Crystal; System; Functional; Remark; Result
wurtzite GaN alloyed with In at 8.33% of the cation sites; (0001) growth plane, -3% biaxial strain, one quasi-random Ga44In4N48 simulation cell, free of domain walls; r2SCAN+rVV10; not checked against measurements; "elastic constant C11 395 GPa; elastic constant C12 179 GPa; elastic constant C13 114 GPa; elastic constant C33 449 GPa; elastic constant C44 84 GPa"
Zn-substituted polar orthorhombic ZrO2 with Zn on 3.12% of cation sites and 1.56% of the O sites vacant to compensate it; (111) film with ε_xx = ε_yy = 0% in the film plane, one quasirandom Zr31ZnO63 supercell, monodomain, index 1 for the long axis, index 3 for the polarization direction relative to fluorite; r2SCAN meta-GGA; not checked against measurements; "elastic constant C11 326 GPa; elastic constant C22 369 GPa; elastic constant C33 372 GPa; elastic constant C23 123 GPa; elastic constant C13 98 GPa; elastic constant C12 123 GPa"
AlN (wurtzite), Ga content 16.7% and Lu content 16.7% of cation sites; 0 GPa, Al32Ga8Lu8N48 quasirandom supercell, single configuration, one polar domain; r2SCAN meta-GGA; not checked against measurements; "elastic constant C11 324 GPa; elastic constant C12 138 GPa; elastic constant C13 117 GPa; elastic constant C33 295 GPa; elastic constant C44 97 GPa"
wurtzite AlN alloyed with Gd at 8.33% of the cation sites; (0001) growth plane, 0% biaxial strain, one quasi-random Al44Gd4N48 simulation cell, free of domain walls; DFT (PBEsol); not checked against measurements; "elastic constant C11 331 GPa; elastic constant C12 135 GPa; elastic constant C13 114 GPa; elastic constant C33 307 GPa; elastic constant C44 98 GPa"
polar Pca2₁ orthorhombic Hf0.5Zr0.5O2; (011) film with ε_xx = ε_yy = -1% in the film plane, one quasirandom Hf16Zr16O64 supercell, monodomain, index 1 for the long axis, index 3 for the polarization direction relative to fluorite; DFT-LDA; not checked against measurements; "elastic constant C11 444 GPa; elastic constant C22 423 GPa; elastic constant C33 396 GPa; elastic constant C23 145 GPa; elastic constant C13 145 GPa; elastic constant C12 186 GPa"
wurtzite AlN alloyed with Y at 16.7% of the cation sites; (0001) growth plane, +1% biaxial strain, one quasi-random Al40Y8N48 simulation cell, free of domain walls; r2SCAN meta-GGA; not checked against measurements; "elastic constant C11 305 GPa; elastic constant C12 127 GPa; elastic constant C13 113 GPa; elastic constant C33 274 GPa; elastic constant C44 102 GPa"
Ba-substituted polar orthorhombic Hf0.5Zr0.5O2 with Ba on 3.12% of cation sites and 1.56% of the O sites vacant to compensate it; (111) film with ε_xx = ε_yy = +1% in the film plane, one quasirandom Zr16Hf15BaO63 supercell, monodomain, index 1 for the long axis, index 3 for the polarization direction relative to fluorite; r2SCAN+rVV10; not checked against measurements; "elastic constant C11 341 GPa; elastic constant C22 359 GPa; elastic constant C33 362 GPa; elastic constant C23 115 GPa; elastic constant C13 97 GPa; elastic constant C12 123 GPa"
Ba-substituted polar orthorhombic HfO2 with Ba on 3.12% of cation sites and 1.56% of the O sites vacant to compensate it; (001) film with ε_xx = ε_yy = +1% in the film plane, one quasirandom Hf31BaO63 supercell, monodomain, index 1 for the long axis, index 3 for the polarization direction relative to fluorite; DFT (PBEsol); not checked against measurements; "elastic constant C11 318 GPa; elastic constant C22 353 GPa; elastic constant C33 349 GPa; elastic constant C23 111 GPa; elastic constant C13 93 GPa; elastic constant C12 111 GPa"
wurtzite Ga0.75Sc0.25N alloyed with In at 12.5% of the cation sites; 0 GPa, Ga30Sc12In6N48 quasirandom supercell, single configuration, one polar domain; DFT (PBEsol); not checked against measurements; "elastic constant C11 269 GPa; elastic constant C12 131 GPa; elastic constant C13 113 GPa; elastic constant C33 241 GPa; elastic constant C44 70 GPa"
wurtzite Al0.67Sc0.33N with C on 2.08% of the anion sites and O on 2.08% of the anion sites; stress-free, one quasi-random Al32Sc16CN46O cell, single domain; DFT-LDA; not checked against measurements; "elastic constant C11 310 GPa; elastic constant C12 161 GPa; elastic constant C13 139 GPa; elastic constant C33 188 GPa; elastic constant C44 103 GPa"
wurtzite GaN alloyed with Sc at 33.3% of the cation sites; (0001) growth plane, -2% biaxial strain, one quasi-random Ga32Sc16N48 simulation cell, free of domain walls; r2SCAN+rVV10; not checked against measurements; "elastic constant C11 304 GPa; elastic constant C12 157 GPa; elastic constant C13 132 GPa; elastic constant C33 285 GPa; elastic constant C44 66 GPa"
wurtzite AlN with La on 4.17% of the cation sites; stress-free, one quasi-random Al46La2N48 cell, single domain; DFT (PBEsol); not checked against measurements; "elastic constant C11 343 GPa; elastic constant C12 133 GPa; elastic constant C13 107 GPa; elastic constant C33 330 GPa; elastic constant C44 98 GPa"
wurtzite ZnO alloyed with Mg at 50% of the cation sites; (0001) growth plane, -3% biaxial strain, one quasi-random Zn24Mg24O48 simulation cell, free of domain walls; DFT (PBEsol); not checked against measurements; "elastic constant C11 207 GPa; elastic constant C12 125 GPa; elastic constant C13 106 GPa; elastic constant C33 241 GPa; elastic constant C44 34 GPa"
wurtzite GaN alloyed with La at 8.33% of the cation sites; (0001) growth plane, 0% biaxial strain, one quasi-random Ga44La4N48 simulation cell, free of domain walls; DFT-LDA; not checked against measurements; "elastic constant C11 306 GPa; elastic constant C12 134 GPa; elastic constant C13 108 GPa; elastic constant C33 339 GPa; elastic constant C44 79 GPa"
polar orthorhombic (Pca21) ZrO2 with La on 6.25% of the cation sites and F on 3.12% of the anion sites; stress-free, one quasi-random Zr30La2O62F2 cell, single domain, axis 1 the long one and 3 along the polarization as counted from fluorite; r2SCAN meta-GGA; not checked against measurements; "elastic constant C11 310 GPa; elastic constant C22 366 GPa; elastic constant C33 363 GPa; elastic constant C23 128 GPa; elastic constant C13 97 GPa; elastic constant C12 125 GPa"
wurtzite Al0.83Sc0.17N with Lu on 12.5% of the cation sites; stress-free, one quasi-random Al34Sc8Lu6N48 cell, single domain; DFT-LDA; not checked against measurements; "elastic constant C11 303 GPa; elastic constant C12 156 GPa; elastic constant C13 136 GPa; elastic constant C33 213 GPa; elastic constant C44 99 GPa"
Gd-substituted polar orthorhombic HfO2 with Gd on 6.25% of cation sites and 1.56% of the O sites vacant to compensate it; (001) film with ε_xx = ε_yy = +2% in the film plane, one quasirandom Hf30Gd2O63 supercell, monodomain, index 1 for the long axis, index 3 for the polarization direction relative to fluorite; DFT (PBEsol); not checked against measurements; "elastic constant C11 246 GPa; elastic constant C22 348 GPa; elastic constant C33 336 GPa; elastic constant C23 106 GPa; elastic constant C13 74 GPa; elastic constant C12 79 GPa"
ZnO (wurtzite), Na content 16.7% and Al content 16.7% of cation sites; 0 GPa, Zn32Na8Al8O48 quasirandom supercell, single configuration, one polar domain; DFT-LDA; not checked against measurements; "elastic constant C11 181 GPa; elastic constant C12 107 GPa; elastic constant C13 95 GPa; elastic constant C33 173 GPa; elastic constant C44 37 GPa"
Sr-substituted polar orthorhombic Hf0.5Zr0.5O2 with Sr on 3.12% of cation sites and 1.56% of the O sites vacant to compensate it; (111) film with ε_xx = ε_yy = -3% in the film plane, one quasirandom Zr16Hf15SrO63 supercell, monodomain, index 1 for the long axis, index 3 for the polarization direction relative to fluorite; DFT-LDA; not checked against measurements; "elastic constant C11 440 GPa; elastic constant C22 387 GPa; elastic constant C33 345 GPa; elastic constant C23 124 GPa; elastic constant C13 152 GPa; elastic constant C12 193 GPa"
In-substituted polar orthorhombic HfO2 with In on 12.5% of cation sites and 3.12% of the O sites vacant to compensate it; 0 GPa, Hf28In4O62 quasirandom supercell, single configuration, single domain, 1-axis on the long axis, 3-axis on the polarization vector as defined from cubic fluorite; HSE06 hybrid DFT; not checked against measurements; "elastic constant C11 328 GPa; elastic constant C22 387 GPa; elastic constant C33 382 GPa; elastic constant C23 129 GPa; elastic constant C13 95 GPa; elastic constant C12 131 GPa"
polar orthorhombic (Pca21) HfO2; (101) film at +3% biaxial strain, single domain, axis 1 the long one and 3 along the polarization as counted from fluorite; DFT-LDA; not checked against measurements; "elastic constant C11 322 GPa; elastic constant C22 404 GPa; elastic constant C33 384 GPa; elastic constant C23 117 GPa; elastic constant C13 89 GPa; elastic constant C12 102 GPa"
charge-compensated Al/Sc co-doped polar orthorhombic HfO2 (Pca2_1) with Al on 6.25% and Sc on 6.25% of cation sites and vacancies on 3.12% of O sites; 0 GPa, Hf28Al2Sc2O62 quasirandom supercell, single configuration, single domain, 1-axis on the long axis, 3-axis on the polarization vector as defined from cubic fluorite; DFT-LDA; "not checked against measurements; the polar phase is strongly distorted"; "elastic constant C11 344 GPa; elastic constant C22 407 GPa; elastic constant C33 411 GPa; elastic constant C23 142 GPa; elastic constant C13 108 GPa; elastic constant C12 138 GPa"
Ca-substituted polar orthorhombic HfO2 with Ca on 3.12% of cation sites and 1.56% of the O sites vacant to compensate it; (001) film with ε_xx = ε_yy = -3% in the film plane, one quasirandom Hf31CaO63 supercell, monodomain, index 1 for the long axis, index 3 for the polarization direction relative to fluorite; r2SCAN+rVV10; not checked against measurements; "elastic constant C11 482 GPa; elastic constant C22 403 GPa; elastic constant C33 443 GPa; elastic constant C23 163 GPa; elastic constant C13 157 GPa; elastic constant C12 225 GPa"
Al0.75Sc0.25N (wurtzite), Zn content 4.17% and Zr content 4.17% of cation sites; 0 GPa, Al32Sc12Zr2Zn2N48 quasirandom supercell, single configuration, one polar domain; DFT-LDA; not checked against measurements; "elastic constant C11 311 GPa; elastic constant C12 155 GPa; elastic constant C13 139 GPa; elastic constant C33 209 GPa; elastic constant C44 95 GPa"
AlN (wurtzite), Sr content 4.17% and Sn content 4.17% of cation sites; 0 GPa, Al44Sr2Sn2N48 quasirandom supercell, single configuration, one polar domain; DFT-LDA; not checked against measurements; "elastic constant C11 353 GPa; elastic constant C12 137 GPa; elastic constant C13 113 GPa; elastic constant C33 335 GPa; elastic constant C44 101 GPa"
polar orthorhombic (Pca21) Hf0.5Zr0.5O2 with Gd on 6.25% of the cation sites and compensating vacancies on 1.56% of the O sites; stress-free, one quasi-random Hf15Zr15Gd2O63 cell, single domain, axis 1 the long one and 3 along the polarization as counted from fluorite; DFT-LDA; not checked against measurements; "elastic constant C11 392 GPa; elastic constant C22 385 GPa; elastic constant C33 373 GPa; elastic constant C23 132 GPa; elastic constant C13 131 GPa; elastic constant C12 164 GPa"
Pca2₁ ZrO2 with Sc on 12.5% and Ta on 12.5% of the cation sites; 0 GPa, Zr24Sc4Ta4O64 quasirandom supercell, single configuration, single domain, 1-axis on the long axis, 3-axis on the polarization vector as defined from cubic fluorite; HSE06 hybrid DFT; not checked against measurements; "elastic constant C11 316 GPa; elastic constant C22 393 GPa; elastic constant C33 387 GPa; elastic constant C23 124 GPa; elastic constant C13 83 GPa; elastic constant C12 118 GPa"
wurtzite GaN alloyed with Gd at 41.7% of the cation sites; 0 GPa, Ga28Gd20N48 quasirandom supercell, single configuration, one polar domain; DFT (PBEsol); not checked against measurements; "elastic constant C11 196 GPa; elastic constant C12 110 GPa; elastic constant C13 111 GPa; elastic constant C33 187 GPa; elastic constant C44 49 GPa"
wurtzite ZnO alloyed with Be at 8.33% of the cation sites; (0001) growth plane, -2% biaxial strain, one quasi-random Zn44Be4O48 simulation cell, free of domain walls; r2SCAN+rVV10; not checked against measurements; "elastic constant C11 226 GPa; elastic constant C12 142 GPa; elastic constant C13 127 GPa; elastic constant C33 276 GPa; elastic constant C44 36 GPa"
polar orthorhombic (Pca21) ZrO2 with La on 12.5% of the cation sites and compensating vacancies on 3.12% of the O sites; stress-free, one quasi-random Zr28La4O62 cell, single domain, axis 1 the long one and 3 along the polarization as counted from fluorite; r2SCAN+rVV10; "not checked against measurements; the polar phase is strongly distorted"; "elastic constant C11 301 GPa; elastic constant C22 373 GPa; elastic constant C33 362 GPa; elastic constant C23 136 GPa; elastic constant C13 101 GPa; elastic constant C12 123 GPa"
polar orthorhombic (Pca21) HfO2 with Lu on 6.25% of the cation sites and compensating vacancies on 1.56% of the O sites; stress-free, one quasi-random Hf30Lu2O63 cell, single domain, axis 1 the long one and 3 along the polarization as counted from fluorite; r2SCAN+rVV10; not checked against measurements; "elastic constant C11 394 GPa; elastic constant C22 402 GPa; elastic constant C33 398 GPa; elastic constant C23 132 GPa; elastic constant C13 120 GPa; elastic constant C12 155 GPa"
AlN (wurtzite), Zn content 8.33% and Zr content 8.33% of cation sites; (0001) growth plane, -1% biaxial strain, one quasi-random Al40Zn4Zr4N48 simulation cell, free of domain walls; DFT-LDA; not checked against measurements; "elastic constant C11 364 GPa; elastic constant C12 160 GPa; elastic constant C13 125 GPa; elastic constant C33 337 GPa; elastic constant C44 94 GPa"